* sapphire (aluminum oxide), chlorine-hafnium pair (Cl_O–Hf_Al), charge +1, spin 1/2, about C1 symmetry, nucleus: Hf with 5 O at 2.00 to 2.22 Å and 1 Cl at 2.37 Å, part of the defect and with the most spin: HSE06 (remark: hardly checked against measurements for such a metal; the orbital term is left out, and may be large; the isotropic part lacks core polarization) principal component of A(¹⁷⁷Hf) with the smallest absolute value -42.8 MHz, ¹⁷⁷Hf HFC principal value Aii (second largest in magnitude) -52.1 MHz, ¹⁷⁷Hf principal hyperfine coupling constant (largest in magnitude) -102 MHz
* monoclinic HfO2 in P21/c, Al on Hf's site next to Al on Hf's site, charge -1, spin 1/2, about C1 symmetry, nucleus: Hf with 7 O at 2.03 to 2.32 Å, 4.81 Å from the atom with the most spin: HSE06 (remark: this charge is never the stable one; the isotropic part lacks core polarization) principal component of A(¹⁷⁷Hf) with the smallest absolute value 1.10 MHz, ¹⁷⁷Hf HFC principal value Aii (second largest in magnitude) 1.13 MHz, ¹⁷⁷Hf principal hyperfine coupling constant (largest in magnitude) 1.89 MHz